Computed values

At the r2SCAN-D4/SMD//B3LYP-D4 level, the aqueous cleavage of the Si-O bond of Si(OH)3-OSiH3 (a cluster model of SiO2) by water (helped by HF) (3 further explicit waters, etchant at 1 mol/L, associative path) (remark: this method missed its lab check) shows a Gibbs energy of the reactant complex relative to the separated reactants (25 °C) of 14.1 kJ/mol, a Gibbs energy of the first transition state relative to the separated reactants (Si-O forms, 25 °C) of 58.5 kJ/mol, a Gibbs energy of the first intermediate relative to the separated reactants (adduct, 25 °C) of 53.9 kJ/mol, a Gibbs energy of the second intermediate relative to the separated reactants (adduct, 25 °C) of 72.7 kJ/mol, a Gibbs energy of the third intermediate relative to the separated reactants (adduct, 25 °C) of 75.7 kJ/mol and a Gibbs energy of the product complex relative to the separated reactants (25 °C) of 28.0 kJ/mol.